Simulation summary

r²SCAN run on K3LiSi4 (space group Pnma) finished: formation energy per atom = -0.16 eV atom⁻¹
Boltzmann transport with scattering in proportion to the density of states (r2SCAN's bands fitted to HSE06's, with spin-orbit coupling) run on molybdenum ditelluride (space group P63/mmc), temperature: 600, bands: hse06, doping: 19 finished: Seebeck coefficient α at 600 K for 10¹⁹ cm⁻³ electron doping with relaxation time τ ∝ 1/DOS = -373 μV/K, S (p = 10¹⁹ cm⁻³, T = 600 K, 1/τ ∝ DOS) = 394 μV/K
r²SCAN run on RuIr2ZnGa2Ge2 (space group Pnn2), (013) facet (remark: may be polar) finished: surface energy = 1.57 J/m^2
r²SCAN run on SnSb4As3 (space group R3m) finished: formation energy per atom = 0.00 eV atom⁻¹